α-cristobalite SiO2(101) with 4.9 Q3 silanols (single Si-OH) per nm², reaction O-AlMe2* + H2O + H2O → O-AlMe(OH)* + CH4 + H2O (co-reactant's ligand exchange; following O-H* + AlMe3 → O-AlMe2* + CH4; the grafted Al is bonded to one O and one OH of the surface), 1.63 nm² cell / r²SCAN+rVV10 (remark: other bonds change too) / zero-point correction to the activation barrier (from the adsorbed state): -0.06 eV / zero-point correction to the co-adsorption energy of both molecules before reaction: 0.15 eV
a-InGaZnO4 (low density, 5.53 g/cc), In atom (with a share of the trapped electrons; neighbours O at 2.13, 2.19, 2.20 and 2.31 Å; nearest metal Zn at 2.52 Å; 3.7 Å from the defect) at an O vacancy holding one H (charge -1; as H on metal; the missing O was bonded to 1 In, 2 Ga and 1 Zn; nearest metals Ga at 1.8 Å, In at 2.5 Å, Ga at 2.5 Å, Zn at 2.7 Å and Zn at 2.9 Å) / HSE06 on r²SCAN geometries (remark: such values missed their lab check, which had only other elements; a learned potential made the glass; it may ionize in a larger cell; metals trap two of the electrons, and in HSE06 such forms are almost never as stable as charge +1; includes a lasting rearrangement of the glass) / quadrupole coupling C_Q of ¹¹⁵In: -328 MHz / field-gradient asymmetry η: 0.18
bare Ru(0001) surface, reaction HfCp(OMe)3 → C8H13HfO3* + H* (by C-H scission; HfCp(OMe)3 = (cyclopentadienyl)trimethoxohafnium) at a full inhibitor layer of acetylacetone (enol) (bound by Hacac → C5H7O2* + ½ H2; 2.5 per nm²), less one molecule per cell,, 1.57 nm² cell / rev-vdW-DF2//r²SCAN+rVV10 (remark: not checked against measurements; other bonds change too) / reaction energy (from the separated reactants to the adsorbed products): -0.53 eV
aminated m-HfO2(001) slab carrying bridge-bonded NH2 (3.8 nm⁻²) and bridge-bonded OH (3.8 nm⁻²), reaction O-H* + SiMe3(NMe2) → O-SiMe3* + HNMe2 (SiMe3(NMe2) = (dimethylamino)trimethylsilane), 1.06 nm² cell, gas at 10 Pa / transition-state theory on optB88-vdW//r²SCAN+rVV10 (remark: r2SCAN+rVV10 missed its lab check on sticking probabilities; a lower path may exist; the slab has a lower form; with estimated vibrations) / log10 of the rate constant of the reaction from the adsorbed state in s⁻¹ (250 °C): -9.1